DFT results

GaAs (gallium monoarsenide), nearest-neighbor v_As–H_i pair, μ_tot(q = -1) = 1 μB, μ_tot(q = -2) = 0 μB
functional: DD-r²SCAN
remark: one charge is never the lowest (negative U); the same atoms are lower as another defect
(-/2-) charge transition level above the VBM: 1.01 eV
(-/2-) charge transition level below the CBM: 0.34 eV

a-Al2O3/a-InGa3Zn2O8 stack, added N atom (bonded to 1 H at 1.01 Å and 3 Al at 1.81 to 1.94 Å; 0.8 Å into the amorphous Al2O3 from the interface) at an O vacancy with added NH (charge 0; 0.6 Å into the amorphous Al2O3 from the interface) in a stack
functional: r²SCAN ΔSCF on HSE06 geometries
remark: atoms' shifts narrowly missed their lab check; one small model of the interface; includes a wider rearrangement of the stack
core-level N 1s binding energy (on a scale that puts the mean O 1s line of the amorphous Al2O3 at 531 eV, calibrated to one measured line of each element): 397.24 eV

SiC (carborundum) in P63mc, hexagonal, Si-site W at the Si-core 90° partial (Shockley type, basal plane), 4H polytype, Burgers vector 1/3⟨1-100⟩, line along ⟨11-20⟩, glide plane (0001), core structure: glide set, with the double-period reconstruction, one defect per 12.3 Å of line
functional: HSE06 on r²SCAN geometries
remark: the same calculation in r2SCAN missed its lab check in Si
dislocation binding energy with the Fermi level at the middle of the band gap, positive if attractive, defect charge +1 in the bulk and 0 at the dislocation core: 1.09 eV
dislocation binding energy of the defect with charge +2, positive if attractive: 0.72 eV
dislocation binding energy of the defect with charge +1, positive if attractive: 1.08 eV
dislocation binding energy of the defect with charge 0, positive if attractive: 1.21 eV

the aqueous cleavage of the Ge-O bond of Ge(GeH3)2(OH)-OGeH3 (a cluster model of germanium's native oxide) by HF2⁻, 3 further explicit waters, etchant at 1 mol/L, associative path
functional: r²SCAN-D4/SMD//B3LYP-D4
remark: this method missed its lab check
relative Gibbs energy of the pre-reactive complex (25 °C, separated reactants as zero): 12.4 kJ/mol
G(TS1) − G(separated reactants) for Ge–F bond formation with H transfer at 25 °C: 41.1 kJ/mol
Gibbs free energy change for forming the intermediate adduct from the separated reactants at 25 °C: 30.7 kJ/mol
ΔG of the product complex vs. separated reactants (25 °C): 22.0 kJ/mol